Simulation summary

Q: What does r2SCAN with half a core hole give for an O atom (neighbours Ga at 1.89 Å (which has 4 O), Ga at 1.91 Å (4 O), Zn at 2.11 Å (4 O), Zn at 2.20 Å (4 O)) in amorphous ternary oxide containing gallium and zinc in a mole ratio of 2 to 1 (defect-free, quenched sample 2, 1 eV broadening, energy scale calibrated to ZnO's measured peak) (remark: not checked against measurements; a learned potential made the glass)?
A: The peak cross-section of the O K-edge absorption (1st of 2 peaks) is 1.36 Mb and the peak cross-section of the O K-edge absorption (2nd of 2 peaks) is 1.08 Mb.

Task: estimate the r2SCAN with a full core hole result for an O atom (neighbours Zn at 2.09 Å (which has 5 O), In at 2.13 Å (5 O), In at 2.18 Å (6 O), In at 2.19 Å (6 O)) in amorphous In-Zn oxide (In:Zn = 2:1) (defect-free, quenched sample 3, rearranged to a lower form, 1 eV broadening, energy scale calibrated to ZnO's measured peak) (remark: not checked against measurements; a learned potential made the glass).
Answer: peak cross-section of the O K-edge absorption (1st of 3 peaks) 0.87 Mb, peak cross-section of the O K-edge absorption (2nd of 3 peaks) 0.86 Mb and peak cross-section of the O K-edge absorption (3rd of 3 peaks) 0.72 Mb